{"formula": "tetragonal Al4 Ge1 Pt3 Sr2", "sg": "P4̄m2, no. 115", "case": "Ge-site Sn, 1-in-4 replacement", "xc": "r²SCAN", "substitution energy [eV]": 0.23}
{"formula": "tetragonal N1 Ta1", "sg": "I4₁md, no. 109", "lab value": "N1 Ta1 (ε, hexagonal B35): band gap 0 eV (a metal, no gap)", "xc": "HSE", "calculated energy band gap [eV]": 1.01}
{"formula": "rhombohedral Al1 La2 Pd6", "sg": "R3̄m, no. 166", "xc": "r²SCAN", "unit-cell edge length a [Å]": 5.826, "c lattice constant [Å]": 17.55, "crystal density [g cm⁻³]": 9.109, "mean nearest-neighbour (NN) spacing [Å]": 2.590, "closest atom–atom distance [Å]": 2.481}
{"formula": "Mo4MnB2Si", "sg": "Fmmm", "case": "Fe substituting for Mo, 1 in 16", "xc": "HSE", "remark": "not the ground state", "electronic density of states near the Fermi level (within about 0.4 eV) [states/eV per atom]": 0.379, "spin polarisation in the vicinity of the Fermi level [%]": 21.83, "net spin magnetisation per cell [Bohr magnetons]": 14.68, "largest single-site spin moment (m_max) [Bohr magnetons]": 3.283}
{"formula": "ZrW2MoSe5S3", "sg": "Pm", "xc": "r2SCAN+D3(BJ)", "remark": "doubtful", "k at 589 nm": 0.589}
{"formula": "rhombohedral B2 P1 Sb1", "sg": "R3m, no. 160", "case": "(112̄0)-oriented surface, film 6.9 angstroms in thickness", "xc": "HSE", "ionization energy [eV]": 5.47}
{"formula": "tetragonal Co2 Pt3", "sg": "I4/mmm, no. 139", "xc": "GGA-PBEsol", "lowest zone-centre optic mode frequency (negative when imaginary) [cm-1]": 80.35}
{"formula": "trigonal Cd5 S3 Se3 Zn1", "sg": "P3m1, no. 156", "case": "neutral Cd vacancy defect (site 2 of 5), 36-site supercell", "xc": "GGA-PBEsol", "remark": "doubtful", "net spin magnetisation per cell [Bohr magnetons]": 0.426, "largest single-site spin moment (m_max) [Bohr magnetons]": 0.069}
{"formula": "Al1 Y1", "case": "slab cut parallel to the (001) plane, about 11 Å thick, with silicon in place of the outermost aluminum", "xc": "HSE", "WF [eV]": 2.90}
{"formula": "hexagonal Ca1 P1 Pt1", "sg": "P6₃/mmc, no. 194", "xc": "r²SCAN", "electronic density of states near the Fermi level (within about 0.2 eV) [states/eV per atom]": 0.458}
{"formula": "epsilon-InSe", "sg": "P-6m2", "case": "Pb substituting for Se (site 1 of 2), 6.25% Pb", "xc": "r2SCAN+rVV10", "remark": "doubtful: the k-mesh, or the interpolation on it, may be too coarse", "c lattice constant [Å]": 17.20, "mean distance between the dopant and its 3 nearest neighbours [Å]": 3.033, "relative change in mean atomic volume [%]": 1.323}
{"formula": "triclinic S5 Sn6 Te4", "sg": "P1, no. 1", "xc": "rev-vdW-DF2", "E_form [eV/atom]": -0.35}